Computed values

DD-PBE0 on HSE06 geometries gives Mg on Si's site next to N on C's site in 4H-SiC [P63mc] (4H polytype, charge 0, spin 1/2, on the hexagonal site of C and the quasi-cubic site of Si, about C1 symmetry, nucleus: Mg with 3 C at 2.06 to 2.18 Å and 1 N at 2.07 Å, part of the defect, 2.18 Å from the atom with the most spin) a CQ(²⁵Mg) of 12.2 MHz and a net unpaired spin inside the atomic Voronoi polyhedron of 0.051 electrons.

DD-PBE0 gives substitutional F on the O site in amorphous In-Zn-O (In:Zn = 1:3) (at an O site originally bonded to Zn at 1.95 Å, Zn at 2.00 Å, Zn at 2.03 Å, In at 2.05 Å) (remark: a learned potential made the glass; not checked against measurements; one site in one model; one of its charges may have a lower form; includes a lasting rearrangement of the glass) a (1+/1−) charge transition level below the CBM of -1.30 eV.